Calculations on a sheet of As2O3 (arsenic trioxide) (P21/c) (1L) with r2SCAN+rVV10 yield an electron affinity of 2.2 eV.